Computed values

formula; functional; remark; result
ZrGe on GaSb(001); r2SCAN with HSE06 band edges; this method failed its lab check; "electron barrier 0.34 eV; hole barrier 0.19 eV"
film of Hf on CdTe(001); r2SCAN with HSE06 band edges; "this method failed a lab check: a barrier's change between two contacts on one III–V crystal; this method failed a lab check: a barrier's change between two nitrides or other such compounds on Si or Ge"; "electron barrier 0.34 eV; hole barrier 0.90 eV"
Ru2Si on Si(110), with segregated Sb; r2SCAN with HSE06 band edges; this method failed its lab check; "electron barrier 0.48 eV; hole barrier 0.64 eV"
Nb(110) on top of Nb₂O₅(111); r2SCAN+rVV10 with HSE06 band edges; -; electron barrier 0.32 eV